compound, space group, functional, result
Ca4GeSb, P4/mmm, r2SCAN meta-GGA, worst-axis resistivity scaling figure of merit ρ0 × λ 34.3 ×10⁻¹⁶ Ω m²
TlAgMnBr6, P312, r²SCAN+U+rVV10, net magnetic moment μ 0.00 μB per atom
TiNi2Al3, P4/mmm, r2SCAN meta-GGA, L* (CIELAB colour) 78; a* (CIELAB colour) 1; yellowness (b*) 8; CIELAB chroma 8
CdIn4As4S, R3m, r²SCAN+rVV10, 4d-projected electron count per Cd site in the occupied bands 10; occupied Cd 4d band center relative to the valence band maximum -8.60 eV; 5s-projected electron count per In site in the occupied bands 1.0; occupied In 5s band center relative to the valence band maximum -6.03 eV; 5p-projected electron count per In site in the occupied bands 1.7; 4s-projected electron count per As site in the occupied bands 1.5
Ni6ZnAl, P-6m2, r2SCAN meta-GGA, electronic density of states at the Fermi level N(EF) 0.63 per eV per atom
RbH2ICl8, P-1, r²SCAN+rVV10, Bader partial charge averaged over Rb sites 0.90 e; Bader partial charge averaged over H sites 0.36 e; Bader partial charge averaged over I sites 1.81 e; Bader partial charge averaged over Cl sites -0.43 e
EuPd3Al2, P6/mmm, r2SCAN meta-GGA, dNN(Pd–Al) 2.55 Å; dNN(Eu–Al) 3.26 Å
Mg2IrIn, I-4m2, r2SCAN meta-GGA, reflectivity at 450 nm 51 %; reflectivity at 550 nm 49 %; reflectivity at 633 nm 46 %; reflectivity at 650 nm 47 %
TlIn2CrCl6, P21/c, r²SCAN+U+rVV10, average volume per atom 26.7 Å3/atom
half-Heusler NbRuSb, F-43m, HSE06 hybrid DFT, calculated direct gap Eg^dir 2.33 eV; calculated energy gap including spin-orbit interaction 1.00 eV; calculated minimum direct band gap with spin-orbit coupling 2.22 eV
Sr2Pd3PtZn4, P-4m2, r2SCAN meta-GGA, mean atoms-in-molecules (AIM) basin volume for Sr 18.4 Å^3; mean atoms-in-molecules (AIM) basin volume for Pd 23.7 Å^3; mean atoms-in-molecules (AIM) basin volume for Pt 24.8 Å^3; mean atoms-in-molecules (AIM) basin volume for Zn 15.8 Å^3
LaY2Mg3Ir3, Amm2, r2SCAN meta-GGA, real part of the dielectric function at 633 nm -1.2; imaginary part of the dielectric function at 633 nm 21